DFT results

We ran r2SCAN+rVV10 on CsLaS2 (R-3m) and found that its rms displacement along one axis at 0 K (Cs) is 0.048 Å, its rms displacement along one axis at 0 K (La) is 0.037 Å and its rms displacement along one axis at 0 K (S) is 0.055 Å.